Relaxed structures from a DFT study of interstitial O near the interface of amorphous HfO2 on amorphous InGa3Zn2O8

They can include metastable forms and reference structures, such as a clean host or a free molecule. Learned potentials proposed many of the starting structures, and made any amorphous part.

A periodic cell (Ga30Hf40In10O161Zn20, charge -1, net moment 1 μB), relaxed in r2SCAN:
261
Lattice="11 0 0 0 11 0 0 0 25.96" pbc="T T T"
O 6.309 8.379 0.012
Ga 0.884 4.837 0.19
O 0.633 1.318 0.364
Ga 1.822 9.342 0.555
O 4.291 10.985 0.66
O 4.524 5.739 0.75
O 0.555 8.032 0.811
O 10.285 5.827 0.946
O 3.463 8.455 0.917
Zn 4.774 1.887 0.985
In 9.727 2.447 1.082
O 7.702 9.959 1.33
Zn 7.286 0.857 1.714
O 1.84 5.505 1.68
O 7.185 5.865 1.718
Zn 7.088 7.972 1.795
In 9.787 9.818 1.831
O 1.035 10.358 1.932
Ga 1.397 1.295 2.116
O 6.226 2.622 2.139
Zn 5.713 4.575 2.101
Ga 4.506 9.777 2.097
O 3.155 2.024 2.169
Ga 0.511 6.769 2.267
O 9.042 7.78 2.348
O 0.583 3.035 2.366
O 9.34 0.872 2.469
In 3.47 6.769 2.47
O 8.902 3.732 2.559
Ga 8.892 5.621 2.551
Zn 2.632 3.837 2.695
O 5.237 8.085 2.865
O 5.77 0.065 2.978
O 1.704 7.863 3.156
O 4.23 4.903 3.378
O 3.341 10.175 3.476
Zn 7.556 2.877 3.638
O 10.591 5.801 3.56
Zn 4.054 1.019 3.707
Ga 1.499 9.675 3.729
Ga 0.148 4.066 3.872
O 1.163 0.772 4.049
O 10.289 9.662 3.987
O 8.177 6.063 4.315
In 10.075 0.814 4.513
O 1.882 4.264 4.549
In 9.057 7.966 4.507
Ga 6.752 10.684 4.471
Ga 5.457 7.905 4.719
O 7.106 8.918 4.688
O 8.009 1.029 4.93
O 3.459 6.903 4.865
O 10.222 2.982 5.031
O 6.562 3.62 5.054
O 3.671 2.013 5.245
Ga 3.438 5.057 5.159
Ga 7.213 5.209 5.593
O 1.591 9.336 5.582
O 5.906 6.478 5.744
O 5.853 0.288 5.95
In 1.881 1.309 5.997
Ga 2.733 8.039 6.099
Zn 5.041 2.952 6.163
O 4.545 8.724 6.301
O 9.721 7.94 6.473
O 10.81 0.384 6.566
Zn 10.99 9.374 6.689
Ga 7.448 1.171 6.778
Ga 10.409 3.444 6.803
O 4.04 4.575 6.836
Ga 4.708 10.417 7.061
O 10.53 5.203 7.244
O 1.048 2.725 7.287
O 7.942 5.188 7.312
O 3.001 0.058 7.361
Zn 5.615 7.277 7.43
O 6.292 2.391 7.525
O 9.088 2.369 7.601
Ga 9.1 6.638 7.628
O 1.996 7.478 7.683
O 8.327 10.793 7.741
O 7.385 7.691 8.223
Ga 9.909 0.694 8.251
Zn 0.913 5.902 8.257
O 5.755 10.406 8.547
O 0.357 9.886 8.662
In 7.641 3.62 8.803
Ga 4.185 4.705 8.784
Ga 7.426 9.481 8.824
O 4.511 6.732 8.903
Ga 2.173 10.388 8.875
Zn 1.796 2.666 8.974
Zn 5.478 1.501 9.119
O 3.777 2.874 9.074
O 10.185 6.923 9.215
Ga 2.805 7.439 9.419
O 5.971 4.708 9.497
O 3.428 9.22 9.539
O 2.339 5.515 9.563
O 7.239 1.87 9.853
O 1.965 0.805 9.982
Ga 10.673 8.731 9.996
O 9.963 1.107 10.108
In 6.349 6.684 10.15
O 8.915 9.425 10.097
O 6.392 8.887 10.473
O 8.794 4.228 10.572
O 1.301 7.898 10.575
O 4.832 0.712 10.738
O 1.219 3.193 10.716
Ga 9.563 5.926 10.729
Ga 4.817 9.903 10.664
Ga 8.271 1.048 11.027
In 3.385 2.093 11.147
Zn 0.538 0.422 11.175
O 8.172 6.972 11.154
Ga 1.906 4.873 11.423
O 3.648 4.15 11.496
O 10.969 5.272 11.693
Ga 7.92 8.917 11.664
O 0.021 9.627 11.848
In 10.416 3.054 11.886
O 5.288 6.602 11.93
O 7.651 10.786 12.211
Zn 7.695 4.024 12.338
O 4.402 9.34 12.358
O 8.439 2.186 12.514
Ga 4.84 4.988 12.547
Ga 1.105 8.084 12.483
O 2.099 6.408 12.752
O 0.185 1.305 12.886
O 3.007 1.139 12.954
O 6.02 3.75 13.174
O 1.522 3.864 13.23
Zn 5.67 8.094 13.155
O 10.589 7.403 13.38
O 7.559 8.36 13.356
Zn 10.324 10.427 13.467
O 8.597 5.232 13.627
Zn 3.406 10.308 13.591
Hf 0.24 5.516 13.85
O 10.147 3.784 13.962
O 2.091 8.674 14.036
Hf 7.379 0.887 14.092
Hf 1.769 2.145 14.103
O 4.203 5.278 14.292
Zn 8.81 7.276 14.333
Hf 3.157 6.963 14.637
O 8.853 10.769 14.707
O 4.93 7.912 14.938
O 5.675 1.851 14.966
O 0.292 10.522 15.126
Hf 5.197 3.792 15.238
O 6.182 10.462 15.237
O 8.463 2.181 15.343
O 1.656 5.723 15.291
O 3.086 10.776 15.441
O 3.163 2.91 15.498
Hf 8.793 4.23 15.573
O 10.097 5.854 15.636
O 6.891 4.951 15.707
O 0.713 1.915 15.819
Hf 9.966 0.869 16.076
O 8.048 7.813 16.09
Hf 1.531 9.412 16.152
Hf 4.749 0.542 16.307
Hf 6.241 8.703 16.348
O 2.724 7.663 16.567
O 0.006 8.04 16.782
O 0.076 3.994 17.036
Hf 0.668 6.105 17.032
Hf 1.912 2.953 17.206
O 5.219 3.944 17.248
O 4.822 9.753 17.536
O 9.999 10.376 17.505
O 8.473 4.312 17.591
O 5.498 7.174 17.588
O 6.086 1.151 17.719
Hf 9.135 8.433 17.737
Hf 6.775 5.524 17.831
O 3.538 1.707 17.861
O 9.563 1.818 17.872
O 2.146 10.032 17.914
O 2.225 4.835 18
O 7.412 9.56 17.968
Hf 3.684 8.072 18.389
O 1.085 1.705 18.643
O 8.211 6.792 18.678
Hf 10.065 3.628 18.794
Hf 5.288 2.736 18.882
O 10.769 5.746 18.874
O 1.71 7.514 19.034
Hf 10.18 0.424 19.228
Hf 2.711 0.426 19.341
Hf 6.573 10.947 19.311
O 6.154 4.641 19.527
O 3.884 6.406 19.648
O 10.128 8.379 19.558
O 6.992 2.036 19.869
Hf 1.817 5.61 19.896
O 4.687 0.898 20.02
O 3.461 9.399 20.033
O 8.473 10.772 20.141
O 8.862 4.487 20.191
O 0.828 10.704 20.201
O 0.761 3.891 20.275
Hf 9.455 6.447 20.403
O 9.892 2.068 20.453
O 4.157 3.404 20.45
Hf 0.923 8.707 20.524
O 6.223 9.745 20.982
O 2.384 1.552 21.151
Hf 4.756 5.292 21.175
Hf 7.649 3.277 21.289
O 0.405 6.739 21.281
O 8.093 7.657 21.336
Hf 0.59 2.313 21.495
O 2.683 5.571 21.736
Hf 8.176 9.596 21.839
Hf 4.423 9.021 21.852
Hf 4.218 1.982 22.024
O 6.637 4.881 22.035
O 5.327 7.157 22.013
O 10.309 9.43 21.968
O 2.326 8.408 22.099
O 9.131 5.639 22.43
O 6.231 2.133 22.516
O 4.246 10.933 22.528
O 4.242 3.953 22.915
Hf 7.263 6.648 22.943
O 8.702 2.801 22.959
O 0.48 3.47 23.116
Hf 1.663 6.743 23.061
O 0.45 0.925 23.224
O 7.251 8.682 23.515
O 8.714 10.746 23.512
Hf 10.712 10.144 23.765
Hf 9.661 4.373 23.88
O 3.181 1.689 24.027
O 0.375 8.188 23.974
O 4.295 8.896 24.02
Hf 7.112 2.188 24.401
O 3.128 6.345 24.403
O 0.338 5.773 24.504
O 5.819 5.949 24.488
Hf 3.938 10.833 24.556
O 6.084 0.289 24.684
Hf 1.276 2.172 24.651
O 8.525 6.509 24.708
Hf 4.157 4.472 24.791
O 1.926 10.271 24.949
O 8.052 3.896 25.099
Hf 7.521 9.953 25.156
O 5.434 2.989 25.403
Hf 10.22 7.338 25.387
Hf 4.657 7.44 25.368
O 10.692 3.486 25.525
O 2.346 3.809 25.477
O 9.628 9.392 25.524
Zn 7.229 5.465 25.822
O 8.215 1.253 25.885

A periodic cell (Ga30Hf40In10O161Zn20, charge +2, net moment 2 μB), relaxed in r2SCAN:
261
Lattice="11 0 0 0 11 0 0 0 25.96" pbc="T T T"
O 6.302 8.427 0.015
Ga 0.905 4.839 0.186
O 0.672 1.335 0.383
Ga 1.829 9.372 0.555
O 4.545 5.745 0.747
O 4.311 10.998 0.66
O 10.312 5.84 0.936
O 0.482 8.128 0.879
O 3.458 8.464 0.907
Zn 4.804 1.893 0.995
In 9.785 2.448 1.101
O 7.736 9.967 1.302
Zn 7.319 0.854 1.713
O 1.862 5.523 1.667
O 7.203 5.867 1.701
Zn 7.106 7.972 1.761
In 9.842 9.795 1.813
O 1.1 10.391 1.953
Ga 1.442 1.307 2.135
O 6.253 2.63 2.147
Zn 5.729 4.583 2.073
Ga 4.524 9.782 2.091
O 3.193 2.043 2.184
Ga 0.545 6.781 2.272
O 9.006 7.782 2.343
O 0.619 3.05 2.375
O 9.36 0.85 2.456
Ga 8.913 5.627 2.538
In 3.498 6.775 2.463
O 8.922 3.737 2.55
Zn 2.662 3.854 2.709
O 5.256 8.09 2.851
O 5.811 0.068 2.965
O 1.747 7.866 3.157
O 4.266 4.916 3.39
O 3.391 10.172 3.501
Zn 7.582 2.877 3.635
O 10.607 5.818 3.553
Zn 4.09 1.022 3.706
Ga 1.543 9.674 3.733
Ga 0.177 4.084 3.878
O 10.316 9.639 3.973
O 1.18 0.771 4.065
O 8.191 6.051 4.302
In 10.086 0.794 4.494
In 9.055 7.964 4.499
Ga 6.755 10.661 4.474
O 1.909 4.293 4.564
Ga 5.447 7.9 4.713
O 7.099 8.898 4.713
O 8.017 1 4.92
O 3.48 6.926 4.884
O 10.246 2.975 5.014
O 6.642 3.549 5.133
Ga 3.474 5.078 5.166
O 3.688 2.001 5.251
Ga 7.21 5.207 5.555
O 1.62 9.35 5.597
O 5.877 6.441 5.711
O 5.857 0.269 5.968
In 1.898 1.288 5.993
Ga 2.759 8.056 6.123
Zn 5.058 2.928 6.153
O 4.571 8.721 6.361
O 9.726 7.925 6.467
O 10.793 0.348 6.558
Ga 7.425 1.174 6.742
Zn 0.002 9.344 6.673
Ga 10.423 3.427 6.782
O 4.065 4.543 6.851
Ga 4.723 10.423 7.11
O 1.042 2.689 7.288
O 7.88 5.242 7.303
O 10.482 5.17 7.289
O 3.014 0.067 7.39
Zn 5.641 7.245 7.408
O 9.047 2.356 7.54
O 6.257 2.349 7.593
Ga 9.067 6.664 7.633
O 2.013 7.468 7.703
O 8.257 10.806 7.761
Ga 9.875 0.668 8.181
Zn 0.9 5.921 8.208
O 7.367 7.707 8.214
In 7.655 3.635 8.66
O 0.359 9.826 8.67
O 5.715 10.486 8.657
Ga 4.196 4.688 8.767
Ga 7.391 9.473 8.83
O 4.519 6.676 8.886
Ga 2.16 10.356 8.866
Zn 1.802 2.63 8.968
Zn 5.395 1.592 9.217
O 3.764 2.901 9.205
O 10.158 6.919 9.225
Ga 2.814 7.428 9.439
O 5.983 4.634 9.636
O 2.346 5.5 9.552
O 3.421 9.21 9.575
O 1.919 0.782 9.963
O 9.88 1.073 10.014
Ga 10.659 8.678 9.994
O 7.134 2.055 10.062
O 8.885 9.408 10.094
In 6.245 6.665 10.211
O 8.828 4.171 10.434
O 6.331 8.843 10.476
O 1.308 7.842 10.62
O 1.152 3.186 10.691
Ga 9.498 5.89 10.706
Ga 4.813 9.955 10.657
O 4.769 0.783 10.851
Ga 8.269 0.936 10.988
Zn 0.46 0.336 11.082
O 8.105 6.949 11.11
In 3.187 2.041 11.294
Ga 1.8 4.889 11.295
Zn 7.136 3.474 11.518
Ga 7.886 8.855 11.634
O 10.942 5.319 11.673
In 10.285 3.064 11.792
O 3.409 4.063 11.81
O 5.039 6.652 11.936
O 10.95 9.544 11.858
O 7.572 10.699 12.151
O 4.448 9.473 12.405
O 8.28 2.114 12.483
Ga 1.048 8.046 12.512
Ga 4.68 5.031 12.636
O 10.824 1.201 12.667
O 2.051 6.31 12.846
O 2.571 0.996 12.969
O 6.129 3.968 13.014
Zn 5.605 8.12 13.14
O 8.589 5.391 13.202
O 0.857 3.605 13.342
O 7.513 8.266 13.335
O 10.534 7.35 13.45
Zn 10.168 10.457 13.392
O 9.237 4.308 13.63
Zn 3.282 10.292 13.61
Hf 0.315 5.486 13.87
Hf 7.184 0.847 14.016
O 2.017 8.638 14.058
Hf 1.222 1.814 14.228
Zn 8.792 7.271 14.431
O 4.326 5.227 14.49
O 8.717 10.694 14.63
Hf 3.165 6.956 14.72
O 5.402 1.886 14.795
O 4.922 7.926 14.947
Hf 5.726 3.889 15.124
O 0.386 10.953 15.093
O 6.092 10.497 15.224
O 10.515 2.38 15.302
O 1.69 5.661 15.337
O 8.001 2.118 15.389
O 3.085 10.628 15.514
O 2.436 2.561 15.611
O 10.143 5.653 15.594
O 7.319 4.945 15.685
Hf 9.15 3.874 15.954
Hf 9.632 0.794 16.068
O 8.015 7.767 16.132
Hf 1.418 9.499 16.214
Hf 4.68 0.612 16.281
Hf 6.221 8.745 16.373
O 2.652 7.711 16.576
O 10.955 7.979 16.691
O 5.355 3.942 17.099
Hf 0.711 6.113 17.077
O 0.111 3.937 17.156
Hf 1.987 3.049 17.424
O 10.222 10.314 17.421
O 6.097 1.177 17.646
O 5.512 7.194 17.576
O 4.86 9.787 17.601
O 8.513 4.244 17.788
Hf 6.872 5.589 17.792
Hf 9.158 8.425 17.754
O 3.597 1.777 17.902
O 9.488 1.799 17.862
O 7.514 9.658 17.862
O 2.161 9.999 17.937
O 2.303 4.969 18.014
Hf 3.671 8.102 18.4
O 1.075 1.604 18.526
O 8.265 6.801 18.696
Hf 5.373 2.791 18.826
O 10.794 5.724 18.914
Hf 10.125 3.588 18.967
O 1.697 7.535 19.035
Hf 10.258 0.388 19.172
Hf 6.606 10.991 19.268
Hf 2.795 0.402 19.355
O 6.188 4.713 19.449
O 10.162 8.406 19.55
O 3.887 6.467 19.677
O 7.043 2.075 19.826
O 4.762 0.913 19.991
Hf 1.842 5.653 19.95
O 3.462 9.429 20.046
O 8.526 10.782 20.087
O 0.905 3.813 20.21
O 0.879 10.737 20.231
O 10.007 2.019 20.43
O 4.254 3.424 20.426
O 8.971 4.487 20.35
Hf 9.494 6.477 20.471
Hf 0.958 8.74 20.564
O 6.256 9.759 20.91
O 2.469 1.551 21.097
Hf 4.789 5.328 21.175
Hf 7.625 3.289 21.318
O 0.439 6.741 21.298
O 8.113 7.68 21.335
Hf 0.669 2.236 21.519
O 2.718 5.582 21.762
Hf 8.198 9.629 21.802
Hf 4.476 9.042 21.86
Hf 4.279 2.005 22.018
O 6.674 4.925 22.008
O 5.35 7.178 22.015
O 10.349 9.415 21.964
O 2.362 8.417 22.099
O 6.277 2.145 22.52
O 9.164 5.739 22.541
O 4.318 10.956 22.525
O 8.757 2.784 22.912
O 4.293 3.967 22.904
Hf 7.273 6.701 22.98
O 0.555 3.457 23.085
Hf 1.697 6.764 23.096
O 0.503 0.922 23.215
O 7.183 8.757 23.449
O 8.746 10.754 23.48
Hf 9.746 4.322 23.824
Hf 10.746 10.144 23.768
O 3.226 1.706 24.005
O 0.435 8.207 24.007
O 4.301 8.91 24.017
Hf 7.144 2.217 24.422
O 3.144 6.35 24.424
O 0.347 5.779 24.499
O 5.829 5.972 24.482
Hf 3.976 10.849 24.558
O 6.124 0.321 24.699
Hf 1.33 2.162 24.671
Hf 4.189 4.48 24.789
O 8.448 6.754 24.79
O 8.089 3.972 25.006
O 1.948 10.314 24.952
Hf 7.549 9.955 25.115
O 5.475 3.011 25.414
Hf 10.234 7.347 25.393
Hf 4.66 7.456 25.376
O 10.721 3.482 25.508
O 2.374 3.814 25.47
O 9.656 9.437 25.498
Zn 7.275 5.503 25.802
O 8.246 1.31 25.904

A periodic cell (Ga30Hf40In10O161Zn20, net moment 2 μB), relaxed in r2SCAN:
261
Lattice="11 0 0 0 11 0 0 0 25.96" pbc="T T T"
O 6.308 8.383 0.011
Ga 0.885 4.839 0.194
O 0.63 1.322 0.367
Ga 1.823 9.348 0.555
O 4.297 10.989 0.667
O 4.523 5.741 0.755
O 0.548 8.045 0.825
O 3.463 8.458 0.92
Zn 4.774 1.891 0.985
O 10.287 5.832 0.952
In 9.725 2.448 1.083
O 7.705 9.955 1.333
Zn 7.286 0.851 1.721
O 1.84 5.507 1.688
O 7.188 5.867 1.718
Zn 7.089 7.972 1.79
In 9.791 9.815 1.83
O 1.042 10.364 1.938
Ga 1.399 1.3 2.113
Zn 5.706 4.583 2.083
Ga 4.51 9.778 2.099
O 3.156 2.03 2.174
O 6.216 2.63 2.155
Ga 0.512 6.773 2.274
O 0.586 3.038 2.372
O 9.039 7.779 2.356
O 9.34 0.869 2.469
Ga 8.895 5.621 2.549
In 3.471 6.773 2.465
O 8.902 3.731 2.567
Zn 2.634 3.843 2.701
O 5.239 8.085 2.868
O 5.778 0.066 2.992
O 1.707 7.862 3.169
O 4.235 4.907 3.391
O 3.349 10.175 3.484
Zn 7.547 2.884 3.636
O 10.591 5.804 3.568
Zn 4.059 1.024 3.698
Ga 1.507 9.677 3.728
Ga 0.151 4.069 3.875
O 10.292 9.661 3.996
O 1.164 0.774 4.053
O 8.176 6.057 4.321
In 10.074 0.814 4.501
In 9.053 7.965 4.506
Ga 6.751 10.679 4.486
O 1.885 4.262 4.565
Ga 5.455 7.898 4.719
O 7.101 8.912 4.712
O 8.011 1.025 4.934
O 3.467 6.915 4.878
O 10.229 2.978 5.036
O 6.605 3.582 5.12
Ga 3.438 5.068 5.164
O 3.681 1.997 5.255
Ga 7.218 5.209 5.599
O 1.603 9.357 5.59
O 5.893 6.46 5.742
O 5.87 0.287 5.982
In 1.88 1.306 5.988
Ga 2.738 8.054 6.103
Zn 5.034 2.954 6.164
O 4.553 8.731 6.324
O 9.723 7.94 6.476
O 10.796 0.385 6.567
Zn 10.986 9.379 6.669
Ga 7.455 1.197 6.77
Ga 10.412 3.437 6.802
O 4.032 4.566 6.851
Ga 4.706 10.427 7.075
O 1.045 2.71 7.299
O 7.938 5.202 7.325
O 10.528 5.193 7.257
O 3.004 0.076 7.375
Zn 5.615 7.274 7.421
O 6.271 2.39 7.562
O 9.069 2.374 7.601
Ga 9.113 6.637 7.627
O 2.001 7.479 7.685
O 8.304 10.81 7.755
Ga 9.905 0.689 8.243
Zn 0.932 5.893 8.235
O 7.379 7.699 8.22
O 5.725 10.441 8.601
O 0.359 9.886 8.658
In 7.655 3.643 8.804
Ga 4.184 4.71 8.79
Ga 7.432 9.484 8.815
O 4.52 6.739 8.908
Ga 2.168 10.385 8.871
Zn 1.803 2.637 8.975
Zn 5.469 1.56 9.141
O 3.804 2.848 9.094
O 10.185 6.918 9.222
Ga 2.813 7.438 9.415
O 5.97 4.706 9.508
O 2.355 5.5 9.547
O 3.427 9.225 9.547
O 7.217 1.893 9.883
O 1.978 0.793 9.997
Ga 10.685 8.719 9.983
O 9.954 1.111 10.099
In 6.354 6.687 10.142
O 8.928 9.421 10.076
O 6.413 8.884 10.463
O 8.795 4.225 10.572
O 1.312 7.886 10.57
Ga 4.854 9.928 10.592
O 1.253 3.185 10.719
Ga 9.571 5.92 10.733
O 4.862 0.754 10.754
Ga 8.276 1.041 11.029
Zn 0.531 0.406 11.167
In 3.36 2.114 11.177
O 8.176 6.97 11.163
Ga 1.915 4.881 11.42
O 3.662 4.173 11.489
Ga 7.951 8.918 11.64
O 10.977 5.253 11.685
O 0.009 9.613 11.837
In 10.434 3.048 11.898
O 5.272 6.64 11.924
O 7.676 10.766 12.206
Zn 7.697 4.014 12.341
O 4.488 9.437 12.339
O 8.437 2.178 12.51
Ga 1.104 8.078 12.475
Ga 4.842 5.015 12.555
O 2.1 6.398 12.748
O 0.193 1.295 12.875
O 3.023 1.125 12.957
Zn 5.678 8.122 13.127
O 1.524 3.839 13.235
O 6.016 3.766 13.164
O 7.573 8.346 13.338
O 10.589 7.388 13.365
Zn 10.325 10.427 13.464
O 8.579 5.235 13.626
Zn 3.415 10.301 13.595
Hf 0.254 5.506 13.853
O 10.137 3.791 13.954
O 2.117 8.684 13.995
Hf 7.375 0.885 14.103
Hf 1.779 2.122 14.123
O 4.207 5.292 14.296
Zn 8.832 7.261 14.36
Hf 3.159 6.973 14.64
O 8.851 10.76 14.706
O 4.936 7.936 14.9
O 5.677 1.858 14.965
O 0.298 10.527 15.114
Hf 5.196 3.797 15.243
O 6.179 10.466 15.227
O 8.46 2.175 15.339
O 1.658 5.732 15.293
O 3.075 10.791 15.432
O 3.162 2.91 15.497
Hf 8.791 4.225 15.581
O 10.09 5.86 15.62
O 6.892 4.949 15.704
O 0.709 1.917 15.826
Hf 9.965 0.864 16.078
O 8.046 7.828 16.079
Hf 1.525 9.421 16.166
Hf 4.744 0.55 16.313
Hf 6.235 8.71 16.354
O 2.729 7.687 16.554
O 0.002 8.041 16.774
O 0.066 4.004 17.026
Hf 0.661 6.106 17.039
Hf 1.908 2.961 17.212
O 5.213 3.948 17.246
O 4.809 9.758 17.519
O 10.006 10.377 17.504
O 8.468 4.313 17.59
O 5.49 7.175 17.569
O 6.082 1.154 17.718
Hf 9.131 8.44 17.741
Hf 6.773 5.528 17.833
O 3.535 1.71 17.858
O 9.564 1.822 17.868
O 2.132 10.05 17.913
O 2.217 4.845 17.997
O 7.406 9.566 17.964
Hf 3.679 8.073 18.396
O 1.083 1.722 18.647
O 8.205 6.799 18.671
Hf 10.064 3.631 18.799
Hf 5.287 2.744 18.886
O 10.761 5.75 18.872
O 1.705 7.519 19.024
Hf 10.18 0.431 19.231
Hf 2.71 0.438 19.349
Hf 6.575 10.96 19.32
O 6.147 4.65 19.523
O 3.882 6.413 19.646
O 10.125 8.383 19.555
O 6.993 2.043 19.869
Hf 1.814 5.617 19.902
O 4.688 0.905 20.02
O 3.462 9.407 20.026
O 8.476 10.776 20.14
O 8.857 4.491 20.187
O 0.827 10.711 20.201
O 0.757 3.899 20.276
Hf 9.452 6.45 20.408
O 9.891 2.075 20.453
O 4.155 3.41 20.451
Hf 0.918 8.713 20.527
O 6.223 9.752 20.983
O 2.384 1.56 21.151
Hf 4.756 5.297 21.178
Hf 7.652 3.279 21.296
O 0.405 6.743 21.278
O 8.091 7.66 21.335
Hf 0.589 2.319 21.5
O 2.683 5.577 21.736
Hf 8.176 9.599 21.842
Hf 4.422 9.026 21.854
Hf 4.218 1.989 22.029
O 6.637 4.885 22.033
O 5.326 7.162 22.014
O 10.311 9.43 21.968
O 2.326 8.412 22.093
O 9.131 5.64 22.428
O 6.232 2.139 22.517
O 4.244 10.938 22.529
O 4.242 3.96 22.915
Hf 7.262 6.651 22.944
O 8.706 2.803 22.962
O 0.483 3.477 23.12
Hf 1.664 6.748 23.065
O 0.451 0.931 23.224
O 7.251 8.685 23.514
O 8.716 10.749 23.513
Hf 10.714 10.149 23.766
Hf 9.662 4.378 23.884
O 3.184 1.696 24.03
O 0.382 8.194 23.979
O 4.293 8.901 24.019
Hf 7.113 2.191 24.405
O 3.128 6.348 24.405
O 0.34 5.778 24.508
O 5.818 5.953 24.49
Hf 3.941 10.839 24.558
O 6.085 0.293 24.685
Hf 1.277 2.175 24.654
O 8.529 6.513 24.708
Hf 4.156 4.474 24.792
O 1.928 10.281 24.953
O 8.053 3.9 25.101
Hf 7.522 9.955 25.157
O 5.435 2.995 25.409
Hf 10.223 7.342 25.389
Hf 4.656 7.445 25.366
O 10.693 3.491 25.529
O 2.347 3.813 25.482
O 9.629 9.396 25.524
Zn 7.233 5.471 25.82
O 8.209 1.258 25.895
